First-principles data

DFT-LDA gives WMo3Te8 in P-6m2 (uniaxial strain ∥ [11-20]: -2%) a calculated smallest direct gap of 1.038 eV.